Relaxed structures from a DFT study of these cases, among others:
- the reaction 1/2 O2(g) → O(surface) on initially bare Rh(100), after adsorbing 0.9 O per nm²
- the reaction O(g) → O(surface) on initially bare Rh(100), after adsorbing 0.9 O per nm²
- the reaction H2O(g) → O(surface) + H2(g) on initially bare Rh(100), after adsorbing 0.9 O per nm²
- the removal of one surface atom as Rh(g) on initially bare Rh(100), after adsorbing 0.9 O per nm²
- the removal of one surface atom as Rh(g) on bare Rh(100)
- the reaction 1/2 O2(g) → O(surface) on initially bare Rh(100), after adsorbing 3.5 O per nm²
- the reaction O(g) → O(surface) on initially bare Rh(100), after adsorbing 3.5 O per nm²
- the reaction H2O(g) → O(surface) + H2(g) on initially bare Rh(100), after adsorbing 3.5 O per nm²

They can include metastable forms and reference structures, such as a clean host or a free molecule. Learned potentials proposed many of the starting structures, and made any amorphous part.

The surface at one coverage (ORh80), relaxed in r2SCAN+rVV10 with the first 32 atoms held:
81
Lattice="10.7142 0 0 0 10.7142 0 0 0 27" pbc="T T F"
Rh 1.339 1.339 2
Rh 4.018 1.339 2
Rh 6.696 1.339 2
Rh 9.375 1.339 2
Rh 1.339 4.018 2
Rh 4.018 4.018 2
Rh 6.696 4.018 2
Rh 9.375 4.018 2
Rh 1.339 6.696 2
Rh 4.018 6.696 2
Rh 6.696 6.696 2
Rh 9.375 6.696 2
Rh 1.339 9.375 2
Rh 4.018 9.375 2
Rh 6.696 9.375 2
Rh 9.375 9.375 2
Rh 0 0 3.894
Rh 2.679 0 3.894
Rh 5.357 0 3.894
Rh 8.036 0 3.894
Rh 0 2.679 3.894
Rh 2.679 2.679 3.894
Rh 5.357 2.679 3.894
Rh 8.036 2.679 3.894
Rh 0 5.357 3.894
Rh 2.679 5.357 3.894
Rh 5.357 5.357 3.894
Rh 8.036 5.357 3.894
Rh 0 8.036 3.894
Rh 2.679 8.036 3.894
Rh 5.357 8.036 3.894
Rh 8.036 8.036 3.894
Rh 1.339 1.336 5.79
Rh 4.018 1.336 5.79
Rh 6.695 1.338 5.788
Rh 9.376 1.338 5.788
Rh 1.339 4.021 5.79
Rh 4.018 4.021 5.79
Rh 6.695 4.019 5.788
Rh 9.376 4.019 5.788
Rh 1.345 6.702 5.781
Rh 4.013 6.702 5.781
Rh 6.693 6.696 5.79
Rh 9.378 6.696 5.79
Rh 1.345 9.37 5.781
Rh 4.013 9.37 5.781
Rh 6.693 9.375 5.79
Rh 9.378 9.375 5.79
Rh 8.035 2.679 7.643
Rh 5.369 0.012 7.714
Rh 10.702 0.012 7.714
Rh 0.016 2.679 7.687
Rh 2.678 2.679 7.698
Rh 5.341 2.679 7.687
Rh 5.369 5.345 7.714
Rh 10.702 5.345 7.714
Rh 2.679 5.363 7.696
Rh 8.036 5.373 7.687
Rh 0.006 8.036 7.696
Rh 2.679 8.036 7.697
Rh 5.351 8.036 7.696
Rh 8.036 8.036 7.698
Rh 2.679 10.708 7.696
Rh 8.036 10.699 7.687
Rh 1.344 1.336 9.508
Rh 4.013 1.336 9.508
Rh 6.704 1.347 9.546
Rh 9.366 1.347 9.547
Rh 1.344 4.021 9.508
Rh 4.013 4.021 9.508
Rh 6.704 4.01 9.546
Rh 9.366 4.01 9.547
Rh 1.339 6.696 9.513
Rh 4.018 6.696 9.513
Rh 6.694 6.701 9.508
Rh 9.378 6.701 9.508
Rh 1.339 9.375 9.513
Rh 4.018 9.375 9.513
Rh 6.694 9.37 9.508
Rh 9.378 9.37 9.508
O 8.038 2.679 10.53

The surface at one coverage (O4Rh80), relaxed in r2SCAN+rVV10 with the first 32 atoms held:
84
Lattice="10.7142 0 0 0 10.7142 0 0 0 27" pbc="T T F"
Rh 1.339 1.339 2
Rh 4.018 1.339 2
Rh 6.696 1.339 2
Rh 9.375 1.339 2
Rh 1.339 4.018 2
Rh 4.018 4.018 2
Rh 6.696 4.018 2
Rh 9.375 4.018 2
Rh 1.339 6.696 2
Rh 4.018 6.696 2
Rh 6.696 6.696 2
Rh 9.375 6.696 2
Rh 1.339 9.375 2
Rh 4.018 9.375 2
Rh 6.696 9.375 2
Rh 9.375 9.375 2
Rh 0 0 3.894
Rh 2.679 0 3.894
Rh 5.357 0 3.894
Rh 8.036 0 3.894
Rh 0 2.679 3.894
Rh 2.679 2.679 3.894
Rh 5.357 2.679 3.894
Rh 8.036 2.679 3.894
Rh 0 5.357 3.894
Rh 2.679 5.357 3.894
Rh 5.357 5.357 3.894
Rh 8.036 5.357 3.894
Rh 0 8.036 3.894
Rh 2.679 8.036 3.894
Rh 5.357 8.036 3.894
Rh 8.036 8.036 3.894
Rh 1.339 1.339 5.789
Rh 4.018 1.339 5.789
Rh 6.697 1.339 5.789
Rh 9.375 1.339 5.789
Rh 1.339 4.018 5.789
Rh 4.018 4.018 5.789
Rh 6.697 4.018 5.789
Rh 9.375 4.018 5.789
Rh 1.339 6.696 5.789
Rh 4.018 6.696 5.789
Rh 6.696 6.696 5.789
Rh 9.375 6.696 5.789
Rh 1.339 9.375 5.789
Rh 4.018 9.375 5.789
Rh 6.696 9.375 5.789
Rh 9.375 9.375 5.789
Rh 0 2.678 7.637
Rh 5.357 2.679 7.637
Rh 0 8.036 7.637
Rh 5.357 8.036 7.637
Rh 0 0 7.677
Rh 5.357 0 7.677
Rh 2.679 2.679 7.677
Rh 8.036 2.679 7.677
Rh 0 5.357 7.677
Rh 5.357 5.357 7.677
Rh 2.679 8.036 7.677
Rh 8.036 8.036 7.677
Rh 2.679 0 7.767
Rh 8.036 0 7.767
Rh 2.679 5.357 7.767
Rh 8.036 5.357 7.767
Rh 1.327 1.351 9.546
Rh 4.03 1.351 9.546
Rh 6.684 1.351 9.546
Rh 9.387 1.351 9.546
Rh 1.327 4.006 9.546
Rh 4.03 4.006 9.546
Rh 6.684 4.006 9.546
Rh 9.387 4.006 9.546
Rh 1.327 6.708 9.546
Rh 4.03 6.708 9.546
Rh 6.684 6.708 9.546
Rh 9.387 6.708 9.546
Rh 1.327 9.363 9.546
Rh 4.029 9.363 9.546
Rh 6.684 9.363 9.546
Rh 9.386 9.363 9.546
O -0.001 2.68 10.541
O 5.358 2.678 10.541
O 0.001 8.036 10.541
O 5.358 8.035 10.541

A gas (O2Rh, net moment 1 μB), relaxed in r2SCAN+rVV10:
3
O2Rh
Rh -0.004 0.087 -0.229
O 1.633 -0.001 0.104
O -1.63 -0.086 0.125

The surface at one coverage (O8Rh80), relaxed in r2SCAN+rVV10 with the first 32 atoms held:
88
Lattice="10.7142 0 0 0 10.7142 0 0 0 27" pbc="T T F"
Rh 1.339 1.339 2
Rh 4.018 1.339 2
Rh 6.696 1.339 2
Rh 9.375 1.339 2
Rh 1.339 4.018 2
Rh 4.018 4.018 2
Rh 6.696 4.018 2
Rh 9.375 4.018 2
Rh 1.339 6.696 2
Rh 4.018 6.696 2
Rh 6.696 6.696 2
Rh 9.375 6.696 2
Rh 1.339 9.375 2
Rh 4.018 9.375 2
Rh 6.696 9.375 2
Rh 9.375 9.375 2
Rh 0 0 3.894
Rh 2.679 0 3.894
Rh 5.357 0 3.894
Rh 8.036 0 3.894
Rh 0 2.679 3.894
Rh 2.679 2.679 3.894
Rh 5.357 2.679 3.894
Rh 8.036 2.679 3.894
Rh 0 5.357 3.894
Rh 2.679 5.357 3.894
Rh 5.357 5.357 3.894
Rh 8.036 5.357 3.894
Rh 0 8.036 3.894
Rh 2.679 8.036 3.894
Rh 5.357 8.036 3.894
Rh 8.036 8.036 3.894
Rh 1.338 1.34 5.763
Rh 4.032 1.334 5.787
Rh 9.384 1.329 5.786
Rh 6.708 1.356 5.791
Rh 1.345 4.018 5.774
Rh 4.011 4.012 5.8
Rh 6.695 4.017 5.775
Rh 9.38 4.022 5.774
Rh 1.352 6.714 5.789
Rh 4.011 6.703 5.774
Rh 6.686 6.689 5.786
Rh 9.385 6.683 5.788
Rh 1.321 9.39 5.789
Rh 4.019 9.382 5.775
Rh 6.695 9.371 5.774
Rh 9.352 9.353 5.782
Rh 0.007 0.018 7.664
Rh 5.331 0.004 7.676
Rh 0.007 2.689 7.685
Rh 2.682 2.695 7.674
Rh 5.359 2.684 7.67
Rh 8.039 2.658 7.678
Rh 8.029 5.349 7.659
Rh 2.683 5.362 7.666
Rh 5.361 5.368 7.69
Rh 10.696 5.361 7.674
Rh 2.664 8.033 7.676
Rh 5.362 8.035 7.679
Rh 8.039 8.048 7.681
Rh 10.712 8.033 7.667
Rh 2.68 10.711 7.673
Rh 8.028 10.71 7.658
Rh 9.53 1.188 9.562
Rh 1.504 1.517 9.586
Rh 9.221 3.86 9.578
Rh 1.185 4.175 9.579
Rh 6.841 6.845 9.581
Rh 3.847 9.22 9.585
Rh 1.184 9.527 9.565
Rh 6.539 9.531 9.577
Rh 4.148 1.151 9.667
Rh 6.867 1.469 9.663
Rh 3.848 3.892 9.66
Rh 6.566 4.192 9.676
Rh 9.513 6.525 9.655
Rh 4.207 6.554 9.679
Rh 1.47 6.877 9.671
Rh 9.188 9.239 9.683
O 10.464 10.467 10.618
O 5.668 0.241 10.675
O 2.938 2.36 10.681
O 7.801 2.983 10.67
O 5.051 5.043 10.722
O 0.311 5.601 10.669
O 8.273 7.716 10.666
O 2.998 7.787 10.672

The surface at one coverage (O12Rh80), relaxed in r2SCAN+rVV10 with the first 32 atoms held:
92
Lattice="10.7142 0 0 0 10.7142 0 0 0 27" pbc="T T F"
Rh 1.339 1.339 2
Rh 4.018 1.339 2
Rh 6.696 1.339 2
Rh 9.375 1.339 2
Rh 1.339 4.018 2
Rh 4.018 4.018 2
Rh 6.696 4.018 2
Rh 9.375 4.018 2
Rh 1.339 6.696 2
Rh 4.018 6.696 2
Rh 6.696 6.696 2
Rh 9.375 6.696 2
Rh 1.339 9.375 2
Rh 4.018 9.375 2
Rh 6.696 9.375 2
Rh 9.375 9.375 2
Rh 0 0 3.894
Rh 2.679 0 3.894
Rh 5.357 0 3.894
Rh 8.036 0 3.894
Rh 0 2.679 3.894
Rh 2.679 2.679 3.894
Rh 5.357 2.679 3.894
Rh 8.036 2.679 3.894
Rh 0 5.357 3.894
Rh 2.679 5.357 3.894
Rh 5.357 5.357 3.894
Rh 8.036 5.357 3.894
Rh 0 8.036 3.894
Rh 2.679 8.036 3.894
Rh 5.357 8.036 3.894
Rh 8.036 8.036 3.894
Rh 1.332 1.334 5.78
Rh 4.025 1.334 5.78
Rh 6.689 1.334 5.78
Rh 9.382 1.334 5.78
Rh 1.348 4.024 5.78
Rh 4.009 4.024 5.78
Rh 6.705 4.024 5.78
Rh 9.366 4.024 5.78
Rh 1.332 6.691 5.78
Rh 4.025 6.691 5.78
Rh 6.689 6.691 5.78
Rh 9.382 6.691 5.78
Rh 1.348 9.381 5.78
Rh 4.009 9.381 5.78
Rh 6.705 9.381 5.78
Rh 9.366 9.381 5.78
Rh 0 2.668 7.646
Rh 2.679 2.694 7.609
Rh 5.357 2.668 7.646
Rh 8.036 2.694 7.609
Rh 0 8.025 7.646
Rh 5.357 8.025 7.646
Rh 2.679 8.052 7.609
Rh 8.036 8.052 7.609
Rh 0 0.003 7.747
Rh 2.679 0.01 7.67
Rh 5.357 0.003 7.747
Rh 8.036 0.01 7.67
Rh 0 5.36 7.747
Rh 2.679 5.367 7.67
Rh 5.357 5.36 7.747
Rh 8.036 5.367 7.67
Rh 1.318 1.422 9.621
Rh 4.039 1.422 9.621
Rh 6.675 1.422 9.621
Rh 9.396 1.422 9.621
Rh 1.318 6.779 9.621
Rh 4.039 6.779 9.621
Rh 6.675 6.779 9.621
Rh 9.396 6.779 9.621
Rh 0 3.866 9.866
Rh 2.679 3.877 9.895
Rh 5.357 3.866 9.866
Rh 8.036 3.877 9.895
Rh 0 9.223 9.866
Rh 2.679 9.234 9.895
Rh 5.357 9.223 9.866
Rh 8.036 9.234 9.895
O 1.309 5.043 10.68
O 4.048 5.043 10.68
O 6.666 5.043 10.68
O 9.405 5.043 10.68
O 1.309 10.4 10.68
O 4.048 10.4 10.68
O 6.667 10.4 10.68
O 9.405 10.4 10.68
O 2.678 2.155 10.876
O 8.036 2.155 10.876
O 2.679 7.512 10.876
O 8.036 7.512 10.876

The surface at one coverage (O16Rh80), relaxed in r2SCAN+rVV10 with the first 32 atoms held:
96
Lattice="10.7142 0 0 0 10.7142 0 0 0 27" pbc="T T F"
Rh 1.339 1.339 2
Rh 4.018 1.339 2
Rh 6.696 1.339 2
Rh 9.375 1.339 2
Rh 1.339 4.018 2
Rh 4.018 4.018 2
Rh 6.696 4.018 2
Rh 9.375 4.018 2
Rh 1.339 6.696 2
Rh 4.018 6.696 2
Rh 6.696 6.696 2
Rh 9.375 6.696 2
Rh 1.339 9.375 2
Rh 4.018 9.375 2
Rh 6.696 9.375 2
Rh 9.375 9.375 2
Rh 0 0 3.894
Rh 2.679 0 3.894
Rh 5.357 0 3.894
Rh 8.036 0 3.894
Rh 0 2.679 3.894
Rh 2.679 2.679 3.894
Rh 5.357 2.679 3.894
Rh 8.036 2.679 3.894
Rh 0 5.357 3.894
Rh 2.679 5.357 3.894
Rh 5.357 5.357 3.894
Rh 8.036 5.357 3.894
Rh 0 8.036 3.894
Rh 2.679 8.036 3.894
Rh 5.357 8.036 3.894
Rh 8.036 8.036 3.894
Rh 1.339 1.332 5.779
Rh 4.018 1.333 5.778
Rh 6.696 1.333 5.779
Rh 9.375 1.332 5.779
Rh 1.339 4.015 5.779
Rh 4.018 4.014 5.778
Rh 6.696 4.014 5.779
Rh 9.375 4.015 5.779
Rh 1.339 6.69 5.779
Rh 4.018 6.69 5.779
Rh 6.696 6.69 5.779
Rh 9.375 6.69 5.779
Rh 1.339 9.372 5.778
Rh 4.018 9.372 5.779
Rh 6.696 9.372 5.778
Rh 9.375 9.372 5.778
Rh 0 2.674 7.623
Rh 2.679 2.674 7.624
Rh 5.357 2.674 7.624
Rh 8.036 2.674 7.624
Rh 0 8.031 7.624
Rh 2.679 8.031 7.624
Rh 5.357 8.031 7.624
Rh 8.036 8.031 7.624
Rh 0 5.346 7.68
Rh 2.678 5.346 7.68
Rh 5.357 5.346 7.68
Rh 8.036 5.346 7.68
Rh 0 10.704 7.68
Rh 2.678 10.704 7.68
Rh 5.357 10.704 7.68
Rh 8.036 10.704 7.68
Rh 1.34 4.022 9.722
Rh 4.019 4.021 9.722
Rh 6.697 4.021 9.722
Rh 9.376 4.022 9.722
Rh 1.34 9.378 9.721
Rh 4.018 9.379 9.722
Rh 6.697 9.379 9.722
Rh 9.376 9.378 9.721
Rh 0.001 1.475 9.893
Rh 2.68 1.474 9.894
Rh 5.359 1.473 9.894
Rh 8.037 1.474 9.894
Rh 0.002 6.83 9.894
Rh 2.68 6.831 9.894
Rh 5.359 6.831 9.894
Rh 8.037 6.83 9.894
O 1.34 0.397 10.799
O 4.019 0.397 10.801
O 6.698 0.397 10.801
O 9.377 0.397 10.799
O 1.341 5.754 10.801
O 4.02 5.754 10.8
O 6.698 5.754 10.8
O 9.376 5.754 10.801
O 0.001 3.189 10.896
O 2.679 3.189 10.896
O 5.358 3.188 10.896
O 8.036 3.189 10.896
O 0.001 8.545 10.896
O 2.679 8.546 10.896
O 5.358 8.546 10.896
O 8.037 8.545 10.896

The surface at one coverage (O24Rh80, net moment 10.1 μB), relaxed in r2SCAN+rVV10 with the first 32 atoms held:
104
Lattice="10.7142 0 0 0 10.7142 0 0 0 27" pbc="T T F"
Rh 1.339 1.339 2
Rh 4.018 1.339 2
Rh 6.696 1.339 2
Rh 9.375 1.339 2
Rh 1.339 4.018 2
Rh 4.018 4.018 2
Rh 6.696 4.018 2
Rh 9.375 4.018 2
Rh 1.339 6.696 2
Rh 4.018 6.696 2
Rh 6.696 6.696 2
Rh 9.375 6.696 2
Rh 1.339 9.375 2
Rh 4.018 9.375 2
Rh 6.696 9.375 2
Rh 9.375 9.375 2
Rh 0 0 3.894
Rh 2.679 0 3.894
Rh 5.357 0 3.894
Rh 8.036 0 3.894
Rh 0 2.679 3.894
Rh 2.679 2.679 3.894
Rh 5.357 2.679 3.894
Rh 8.036 2.679 3.894
Rh 0 5.357 3.894
Rh 2.679 5.357 3.894
Rh 5.357 5.357 3.894
Rh 8.036 5.357 3.894
Rh 0 8.036 3.894
Rh 2.679 8.036 3.894
Rh 5.357 8.036 3.894
Rh 8.036 8.036 3.894
Rh 1.353 1.339 5.783
Rh 4.014 1.339 5.767
Rh 6.719 1.339 5.787
Rh 9.346 1.339 5.791
Rh 1.362 4.018 5.787
Rh 3.989 4.018 5.791
Rh 6.71 4.018 5.783
Rh 9.371 4.018 5.767
Rh 1.353 6.696 5.783
Rh 4.014 6.696 5.767
Rh 6.719 6.696 5.787
Rh 9.346 6.696 5.791
Rh 1.362 9.375 5.787
Rh 3.989 9.375 5.791
Rh 6.71 9.375 5.783
Rh 9.372 9.375 5.767
Rh 5.346 0 7.581
Rh 10.703 0 7.581
Rh 5.346 2.679 7.581
Rh 10.703 2.678 7.581
Rh 5.346 5.357 7.581
Rh 10.703 5.357 7.581
Rh 5.346 8.036 7.581
Rh 10.703 8.035 7.581
Rh 8.033 0.036 7.74
Rh 8.032 2.643 7.74
Rh 2.675 2.714 7.74
Rh 2.675 5.321 7.74
Rh 8.032 5.393 7.74
Rh 8.032 8 7.74
Rh 2.675 8.071 7.74
Rh 2.675 10.678 7.74
O 2.561 1.34 9.386
O 7.918 4.018 9.386
O 2.561 6.696 9.386
O 7.918 9.375 9.386
O 5.309 0.015 9.533
O 5.309 2.663 9.534
O 10.666 2.694 9.533
O 10.666 5.342 9.533
O 5.309 5.372 9.533
O 5.309 8.02 9.534
O 10.666 8.051 9.533
O 10.667 10.699 9.534
Rh 8.945 0.021 10.567
Rh 6.374 1.339 10.642
Rh 3.587 2.7 10.567
Rh 8.944 2.657 10.567
Rh 1.017 4.018 10.642
Rh 3.588 5.336 10.567
Rh 8.945 5.378 10.567
Rh 6.374 6.696 10.642
Rh 8.944 8.014 10.566
Rh 3.587 8.057 10.566
Rh 1.017 9.375 10.642
Rh 3.587 10.693 10.566
Rh 0.943 1.34 10.675
Rh 6.301 4.018 10.675
Rh 0.943 6.696 10.675
Rh 6.301 9.375 10.674
O 7.328 0.002 11.686
O 9.915 1.339 11.662
O 1.97 2.681 11.686
O 7.327 2.677 11.686
O 4.558 4.018 11.662
O 1.97 5.355 11.686
O 7.328 5.359 11.686
O 9.915 6.696 11.662
O 1.97 8.037 11.686
O 7.327 8.034 11.686
O 4.558 9.375 11.662
O 1.97 10.712 11.685

The surface at one coverage (O32Rh80), relaxed in r2SCAN+rVV10 with the first 32 atoms held:
112
Lattice="10.7142 0 0 0 10.7142 0 0 0 27" pbc="T T F"
Rh 1.339 1.339 2
Rh 4.018 1.339 2
Rh 6.696 1.339 2
Rh 9.375 1.339 2
Rh 1.339 4.018 2
Rh 4.018 4.018 2
Rh 6.696 4.018 2
Rh 9.375 4.018 2
Rh 1.339 6.696 2
Rh 4.018 6.696 2
Rh 6.696 6.696 2
Rh 9.375 6.696 2
Rh 1.339 9.375 2
Rh 4.018 9.375 2
Rh 6.696 9.375 2
Rh 9.375 9.375 2
Rh 0 0 3.894
Rh 2.679 0 3.894
Rh 5.357 0 3.894
Rh 8.036 0 3.894
Rh 0 2.679 3.894
Rh 2.679 2.679 3.894
Rh 5.357 2.679 3.894
Rh 8.036 2.679 3.894
Rh 0 5.357 3.894
Rh 2.679 5.357 3.894
Rh 5.357 5.357 3.894
Rh 8.036 5.357 3.894
Rh 0 8.036 3.894
Rh 2.679 8.036 3.894
Rh 5.357 8.036 3.894
Rh 8.036 8.036 3.894
Rh 6.691 1.339 5.721
Rh 9.382 1.339 5.715
Rh 6.691 4.018 5.721
Rh 9.382 4.018 5.714
Rh 6.692 6.696 5.721
Rh 9.382 6.696 5.714
Rh 6.691 9.375 5.721
Rh 9.382 9.375 5.714
Rh 1.32 1.339 5.84
Rh 4.039 1.339 5.838
Rh 1.32 4.018 5.84
Rh 4.039 4.018 5.838
Rh 1.32 6.696 5.84
Rh 4.039 6.696 5.838
Rh 1.32 9.375 5.84
Rh 4.039 9.375 5.838
Rh 2.684 0 7.722
Rh 5.556 0 7.682
Rh 10.492 0 7.675
Rh 2.684 2.679 7.722
Rh 5.556 2.678 7.682
Rh 10.492 2.678 7.674
Rh 2.684 5.357 7.722
Rh 5.556 5.357 7.682
Rh 10.492 5.357 7.674
Rh 2.683 8.036 7.722
Rh 5.556 8.036 7.682
Rh 10.493 8.036 7.674
Rh 8.037 1.339 7.848
Rh 8.037 4.018 7.849
Rh 8.037 6.696 7.849
Rh 8.037 9.375 7.848
O 2.648 1.339 9.429
O 2.648 4.018 9.429
O 2.648 6.696 9.429
O 2.648 9.375 9.429
O 5.454 0 9.684
O 10.692 0 9.671
O 5.454 2.678 9.684
O 10.692 2.678 9.671
O 5.455 5.357 9.684
O 10.692 5.357 9.671
O 5.454 8.036 9.684
O 10.692 8.036 9.671
O 8.086 1.339 9.847
O 8.086 4.018 9.847
O 8.086 6.696 9.848
O 8.086 9.375 9.847
Rh 3.727 0 10.75
Rh 1.055 1.339 10.773
Rh 3.727 2.679 10.75
Rh 1.054 4.018 10.772
Rh 3.727 5.357 10.75
Rh 1.054 6.696 10.772
Rh 3.727 8.036 10.75
Rh 1.055 9.375 10.772
Rh 6.404 1.339 10.919
Rh 6.404 4.018 10.92
Rh 6.404 6.696 10.919
Rh 6.404 9.375 10.92
Rh 9.104 0 10.955
Rh 9.104 2.678 10.955
Rh 9.104 5.357 10.955
Rh 9.104 8.036 10.955
O 2.056 0 11.797
O 2.056 2.679 11.797
O 2.056 5.357 11.797
O 2.056 8.035 11.797
O 4.629 1.339 11.85
O 4.629 4.018 11.85
O 4.629 6.696 11.85
O 4.629 9.375 11.851
O 7.37 0 12.009
O 10.159 1.339 11.957
O 7.369 2.678 12.009
O 10.159 4.018 11.957
O 7.37 5.357 12.009
O 10.159 6.696 11.957
O 7.37 8.036 12.009
O 10.159 9.375 11.957

The surface at one coverage (O32Rh80, net moment 2.1 μB), relaxed in r2SCAN+rVV10 with the first 32 atoms held:
112
Lattice="10.7142 0 0 0 10.7142 0 0 0 27" pbc="T T F"
Rh 1.339 1.339 2
Rh 4.018 1.339 2
Rh 6.696 1.339 2
Rh 9.375 1.339 2
Rh 1.339 4.018 2
Rh 4.018 4.018 2
Rh 6.696 4.018 2
Rh 9.375 4.018 2
Rh 1.339 6.696 2
Rh 4.018 6.696 2
Rh 6.696 6.696 2
Rh 9.375 6.696 2
Rh 1.339 9.375 2
Rh 4.018 9.375 2
Rh 6.696 9.375 2
Rh 9.375 9.375 2
Rh 0 0 3.894
Rh 2.679 0 3.894
Rh 5.357 0 3.894
Rh 8.036 0 3.894
Rh 0 2.679 3.894
Rh 2.679 2.679 3.894
Rh 5.357 2.679 3.894
Rh 8.036 2.679 3.894
Rh 0 5.357 3.894
Rh 2.679 5.357 3.894
Rh 5.357 5.357 3.894
Rh 8.036 5.357 3.894
Rh 0 8.036 3.894
Rh 2.679 8.036 3.894
Rh 5.357 8.036 3.894
Rh 8.036 8.036 3.894
Rh 1.339 6.691 5.721
Rh 4.018 6.691 5.721
Rh 6.696 6.691 5.721
Rh 9.375 6.691 5.721
Rh 1.339 9.382 5.715
Rh 4.018 9.382 5.714
Rh 6.696 9.382 5.715
Rh 9.375 9.382 5.714
Rh 1.339 1.32 5.84
Rh 4.018 1.32 5.84
Rh 6.696 1.32 5.84
Rh 9.375 1.32 5.84
Rh 1.339 4.039 5.838
Rh 4.018 4.039 5.838
Rh 6.696 4.039 5.838
Rh 9.375 4.039 5.838
Rh 0 2.684 7.722
Rh 2.678 2.684 7.722
Rh 5.357 2.684 7.722
Rh 8.036 2.684 7.722
Rh 0 5.556 7.682
Rh 2.679 5.556 7.683
Rh 5.357 5.556 7.682
Rh 8.036 5.556 7.682
Rh 0 10.492 7.674
Rh 2.679 10.492 7.674
Rh 5.357 10.492 7.674
Rh 8.036 10.492 7.674
Rh 1.339 8.037 7.848
Rh 4.018 8.037 7.848
Rh 6.696 8.037 7.848
Rh 9.375 8.037 7.848
O 1.339 2.648 9.429
O 4.018 2.648 9.43
O 6.696 2.648 9.429
O 9.375 2.648 9.429
O 0 5.454 9.684
O 2.678 5.454 9.684
O 5.357 5.454 9.684
O 8.036 5.454 9.684
O 0 10.692 9.671
O 2.678 10.692 9.671
O 5.357 10.692 9.671
O 8.036 10.692 9.671
O 1.339 8.086 9.847
O 4.018 8.086 9.847
O 6.696 8.086 9.847
O 9.375 8.086 9.847
Rh 1.339 1.054 10.772
Rh 4.018 1.054 10.772
Rh 6.697 1.054 10.772
Rh 9.375 1.054 10.772
Rh 0 3.727 10.75
Rh 2.678 3.727 10.75
Rh 5.357 3.727 10.75
Rh 8.036 3.727 10.75
Rh 1.339 6.404 10.919
Rh 4.018 6.404 10.92
Rh 6.696 6.404 10.919
Rh 9.375 6.404 10.92
Rh 0 9.104 10.955
Rh 2.679 9.104 10.955
Rh 5.357 9.104 10.955
Rh 8.035 9.104 10.955
O 0 2.056 11.797
O 2.678 2.056 11.797
O 5.357 2.056 11.797
O 8.036 2.056 11.797
O 1.339 4.629 11.851
O 4.018 4.629 11.851
O 6.696 4.629 11.85
O 9.375 4.629 11.85
O 0 7.37 12.009
O 2.678 7.37 12.009
O 5.357 7.37 12.009
O 8.036 7.37 12.009
O 1.339 10.159 11.957
O 4.018 10.159 11.957
O 6.696 10.159 11.957
O 9.375 10.159 11.957
